formula  symmetry  theory  energy of formation [eV/atom]
Ir3RhSr2Sb4  P-4m2, #115  DFT-r2SCAN  -0.65